Task: estimate the r2SCAN+D3(BJ)-ATM result for NaHfZrN3 (C2/m) (remark: doubtful: it includes the strain energy of another functional's geometry).
Answer: energy of mixing ΔE_mix (reference states: NaHf2N3 and NaZr2N3, both in space group P-3m1) 1.118 meV atom⁻¹